Calculated properties

| crystal | space group | system | method | remark | electron effective mass [m0] |
|---|---|---|---|---|---|
| InGaBP3 | P3m1 | - | PBEsol | doubtful: the gap is so narrow that the bands may be inverted | 0.14 |
| monoclinic ordered In0.75Ga0.25Se | Pm | - | PBE+D3 | - | 0.07 |
| Mg2HfSiAs4 | I-4 | - | TASK | - | 0.49 |
| GaBAl2As2Sb2 | Cm | - | r2SCAN | - | 0.08 |
| trigonal WSeTe | P-3m1 | - | r2SCAN+D3(BJ) | doubtful: the gap is so narrow that the bands may be inverted | 0.70 |
| orthorhombic Ta2RhAlO8 | Imm2 | - | mBJ | doubtful | 0.78 |
| trigonal CdH2O2 | P-3m1 | ultrathin sheet, 2 ML | rev-vdW-DF2 | - | 0.34 |
| monoclinic ordered SnSe1.25S0.75 | Cm | - | PBE | - | 0.34 |
| Ba3CaZr4O12 | P-42m | - | LDA | - | 0.71 |
| monoclinic In3Se2S | Cm | ultrathin sheet, 2 ML | PBE+D3(BJ) | - | 0.17 |
| trigonal CdZn2Mg3S3Se3 | P31m | - | PBE | - | 0.16 |
| rhombohedral ordered AlIn0.5Ga0.5O3 | R3 | - | PBE | - | 0.30 |
| monoclinic NbYO4 | P2/c | - | BLYP | - | 2.00 |
| monoclinic ordered HfS0.5Se1.5 | Pm | ultrathin sheet, 2 ML | r2SCAN+D3(BJ) | - | 0.39 |
| monoclinic W2MoS6 | Cm | - | r2SCAN+D3(BJ) | doubtful | 0.52 |
| ZrNCl | R-3m | - | PBE+D3(BJ) | - | 0.85 |
| ZnIn2Te2Se2 | Fmm2 | - | PBEsol | doubtful | 0.17 |
| monoclinic NbTaScYO8 | P2 | - | PBEsol | doubtful | 2.80 |
| BaSrSnTiO6 | Pmmm | - | LDA | - | 0.40 |
| tetragonal ordered Si0.5Ge2.5N4 | I-4 | - | PBEsol | - | 0.26 |
| orthorhombic ordered Ba0.5Sr0.5Zr0.5Ti0.5O3 | Pmmm | - | LDA | - | 0.56 |
| monoclinic As2Se3 | C2/m | ultrathin sheet, 2 ML | LDA | - | 0.12 |
| triclinic Al6Ga4In2As3P9 | P1 | - | PBE | - | 0.34 |
| Cd6SeSTe4 | P3 | - | LDA | - | 0.05 |
| Sb2S3 | - | ultrathin sheet | r2SCAN | - | 0.22 |
| monoclinic SnZnO2 | Cm | - | PBE | - | 0.20 |
| monoclinic ordered W0.75Mo0.25Se0.25S1.25Te0.5 | Pm | - | r2SCAN+D3(BJ) | - | 0.65 |
| monoclinic ordered Sb2S1.5TeSe0.5 | Pm | - | r2SCAN+D3(BJ) | - | 0.27 |
| monoclinic InAlSc4N6 | Pm | - | PBE | doubtful | 0.40 |
| monoclinic ordered Sn0.25Si0.5Ge0.25O2 | P2 | - | PBEsol | - | 0.29 |
| HfS2 | - | ultrathin sheet | PBEsol | - | 0.40 |
| rhombohedral WS2 | - | ultrathin sheet, 2 ML | PBE+rVV10L | - | 0.30 |